With r2SCAN + SOC, we obtain for NaAlPo2 (space group I4/mcm) a valence spin splitting of 0.00 meV, a valence spin splitting coefficient α of 0.00 eV Å, a conduction spin splitting of 0.00 meV and a conduction spin splitting coefficient α of 0.00 eV Å. With r2SCAN+U, we obtain for CoSeO3·2H2O (space group P2_1/c) a shear modulus of 25.3 GPa, a Young's modulus of 65.2 GPa, a Poisson ratio of 0.29, a density of 3.44 g/cm³, a hydrostatic bulk modulus of 49.4 GPa and a universal anisotropy index of 0.83. As measured, it has a density of 3.42 g/cm³ (cobaltomenite, calculated from X-ray cell). With r²SCAN, we obtain for Sr4AgAu3 (space group Pmm2) a resistivity times mean free path along worst axis of 27.3 ×10⁻¹⁶ Ω m². With r2SCAN+rVV10, we obtain for Cr1 K1 P2 S2 Se5 (space group C2) a mean spins with what they induce (Cr) of 3 μB. Calculations on the Mössbauer hyperfine parameters of 119Sn in Ni1 Sn2 Ti6 (space group P-62m) with r²SCAN yield an isomer shift against CaSnO3 or SnO2 (Sn) of 1.73 mm/s, a quadrupole splitting (Sn) of -1.46 mm/s, a field gradient Vzz (Sn) of 17.6 ×10²¹ V/m² and a field gradient's asymmetry (Sn) of 0.03. Calculations on Co1 Y8 (space group P-62m) with r²SCAN yield a states at the Fermi level of 0.68 per eV per atom. With r²SCAN, we obtain for B2 Ba2 Cl1 O6 Y1 (space group P2_1/m) a volume of 16.0 Å³/atom. With r2SCAN+rVV10, we obtain for Cl6 Hg1 Sb1 Tl1 (space group P-31c) a nearest neighbours (Sb–Cl) of 2.67 Å, a nearest neighbours (Hg–Cl) of 2.68 Å and a nearest neighbours (Tl–Cl) of 3.15 Å. With r²SCAN, we obtain for In4Sn3 (space group R-3m) an interband ε2 (3 eV) of 4.3 and an interband ε2 (5 eV) of 3.2. Calculations on ScFePd6 (space group P4/mmm) with r²SCAN yield a wavelength (dip in reflectance) of 630 nm and a reflectance (dip in reflectance) of 50 %. With r²SCAN, we obtain for NbNi4Ru (space group F-43m) (remark: metallic, and in good metals electrons carry most of the heat) a bulk over shear modulus of 1.96, a longitudinal sound speed of 6.44 km/s, a transverse sound speed of 3.55 km/s, a mean sound speed of 3.95 km/s, a Debye temperature of 514 K and a minimum lattice thermal conductivity of 1.4 W/(m K). With r2SCAN+rVV10, we obtain for Ce1 Ho2 Rb3 S6 (space group C2/m) an electron mass (along b) of 0.67 m_e, an electron mass (at 4° from the normal to the bc plane) of 0.68 m_e and an electron mass (at 4° from c) of 0.73 m_e.